Compound & Space group & Case & Method & Remark & Result & experimental value \\
\hline
CaZn3O4 & Amm2 & biaxially strained by -1% in the (010) plane & PBEsol & doubtful & hole eff. mass (directional harmonic avg.) 0.746 m_e & - \\
Ba3SiSe & P3m1 & - & PBE & doubtful & hole eff. mass (directional harmonic avg.) 0.687 m_e & - \\
ZnTiWO6 & Cm & +2% uniaxial strain along [100] & LDA & doubtful & hole eff. mass (directional harmonic avg.) 1.750 m_e & - \\
Mg3Zn5O8 & Imm2 & +1.5% biaxial strain in the (010) plane, other dimensions held & LDA & - & hole eff. mass (directional harmonic avg.) 0.807 m_e & - \\
macedonite (PbTiO3) & - & - & PBE & - & hole eff. mass (directional harmonic avg.) 0.485 m_e & - \\
3R-MoSe2 & R3m & +1.5% biaxial strain in the (0001) plane & rev-vdW-DF2 & - & hole eff. mass (directional harmonic avg.) 0.854 m_e; strain energy 5.797 meV/atom; half-trace of the in-plane stress tensor (compression negative) 2.886 GPa & MoSe2 (phase not stated): hole mass 0.67 m_e (monolayer, spin-resolved, lighter of two spin-split valence bands) \\
rock salt CaS & Fm-3m & biaxially strained by -1.5% in the (001) plane & optB88-vdW & - & hole eff. mass (directional harmonic avg.) 0.492 m_e; strain energy 5.563 meV/atom; half-trace of the in-plane stress tensor (compression negative) -2.537 GPa & - \\
Li2Ge2O5 & Ccc2 & on the lattice of Li2Si2O5 & PBEsol & - & hole eff. mass (directional harmonic avg.) 2.646 m_e & - \\
In3Ga2P5 & I-4m2 & uniaxially strained by +2.4% along [100], zero transverse strain & LDA & - & hole eff. mass (directional harmonic avg.) 0.150 m_e; strain energy 5.392 meV/atom; uniaxial stress (tension positive) 3.063 GPa & - \\
PbCdSSe & R3m & - & LDA (VWN) & - & hole eff. mass (directional harmonic avg.) 0.509 m_e & - \\
Hf2ZrTiS8 & I-42m & - & PBE & - & hole eff. mass (directional harmonic avg.) 0.528 m_e & - \\
Ga2Al3Sb5 & Imm2 & biaxially strained by -2.25% in the (100) plane & rSCAN & - & hole eff. mass (directional harmonic avg.) 0.168 m_e & - \\